Simulation summary

Q: What does HSE06 give for indium at the magnesium position (site 2 of 3) in hexagonal Mg$_7$Sb [P$\bar{6}$m2, hexagonal] (1 in 42) (remark: doubtful)?
A: The ΔE$_{sub}$ is -0.43 eV.

Task: estimate the SCAN+rVV10 result for zirconium at the yttrium position (site 1 of 2) in rhombohedral Y$_3$Sc$_4$N$_7$ [R$\bar{3}$m, rhombohedral] (1 in 9) (remark: doubtful: it includes the strain energy of another functional's geometry).
Answer: ΔE$_{sub}$ -0.69 eV

Q: What does r2SCAN give for bismuth at the tellurium position (site 2 of 3) in trigonal Cd$_2$Zn$_2$SeTe$_3$ [P3m1, trigonal] (1 in 12)?
A: The ΔE$_{sub}$ is 1.91 eV.

Task: estimate the vdW-DF3-opt2 result for Cd substituting for K in KTaO3 [Pm-3m] (1 in 8) (remark: doubtful: it includes the strain energy of another functional's geometry).
Answer: ΔE$_{sub}$ 3.74 eV

Task: estimate the PBEsol result for aluminum at the silicon position in tetragonal Mn$_2$FeSi [I4/mmm, tetragonal] (1 in 8) (remark: doubtful).
Answer: ΔE$_{sub}$ 0.87 eV

Task: estimate the MACE-MPA-0 (machine-learned potential) result for chlorine at the oxygen position (6-fold site) in trigonal Ba$_3$SrNb$_2$O$_9$ [P$\bar{3}$m1, trigonal] (1 in 18).
Answer: ΔE$_{sub}$ 2.14 eV

Q: What does SCAN+rVV10 give for Mn substituting for Nb (7-fold site) in Nb5Te4 [I4/m] (1 in 15) (remark: doubtful: it includes the strain energy of another functional's geometry)?
A: The ΔE$_{sub}$ is 0.57 eV.

Task: estimate the PBEsol result for As substituting for S in PdPt3S4 [P42/m] (1 in 16).
Answer: ΔE$_{sub}$ 1.10 eV